DFT results

Compound & System & Method & Remark & C_Q(¹⁷O) [MHz] \\
\hline
amorphous InGaZnO4 of low density (5.24 g/cm³) & O atom (bonded to 2 In and 2 Zn; 2.65 Å from the defect) at interstitial H (charge -1; as H on metal; nearest metals In at 1.8 Å, Zn at 2.0 Å, Zn at 2.4 Å, Zn at 2.5 Å and In at 3.2 Å) & LAK on r2SCAN geometries & such values missed their lab check; a learned potential made the glass; usually not the lowest form at this charge & -1.85 \\